DFT results

Formula & Case & Functional & Remark & Result \\
\hline
vacuum-separated HfO2 (110) slab containing 6 cation planes and constructed from the tetragonal structure (space group P42/nmc) & indices based on a 3.6 × 3.6 × 5.2 Å unit cell, +1.5% in-plane biaxial strain, no adsorbates, symmetry imposed & r2SCAN+rVV10 & the same calculation in HSE06 missed its lab check; keeps its phase only while its symmetry is held; the k-mesh can miss a band edge & mean bulk-based ionization potential (IP) of the top and bottom surfaces 8.15 eV \\
a free-standing (010) film of 6 cation layers cut from polar orthorhombic (Pca21) ZrO2 & polar axis c, 2×1 cell, bare & one-shot HSE06 on r2SCAN+rVV10 orbitals and geometries & not checked against measurements; the k-mesh can miss a band edge & mean ionization potential (IP) of the top and bottom surfaces 8.76 eV; electron affinity averaged over both surfaces 3.50 eV; theoretical bandgap energy (counting any surface states) 5.26 eV \\